Computed values

Crystal  Space group  Case  Functional  Lowest Γ-point phonon frequency excluding acoustic modes (imaginary reported as negative) [cm-1]
W3MoO12  P4/mmm  -  PBEsol  -391.3
LiVO2  R-3m  -3% uniaxial strain along [0001], other dimensions held  PET-OMAD-S (machine-learned potential)  320.2
MoAl2  I4/mmm  -  PBE  241.8
rutile GeO2  -  +0.75% biaxial strain in the (110) plane  PBE  156.4